We ran LAK on a neutral Nb vacancy in Hf2NbCN2 (P3m1) (24-atom cell) and found that its density of states within about 0.4 eV of the Fermi level is 0.162 states/eV per atom.
We ran r²SCAN on the (0 0 1) surface plane of monoclinic Hf$_{2}$N$_{2}$O (C2/c) (film thickness 9.6 Å) and found that its computed smallest direct gap is 1.219 eV.
When the (0 0 1) surface plane of B20 ruthenium monosilicide (film thickness 11.7 Å) is calculated with LDA, the surface energy is 2.52 J/m2.
When hexagonal Ti$_{2}$PBr (P-6m2) is calculated with PBE, the formation energy is -0.84 eV/atom.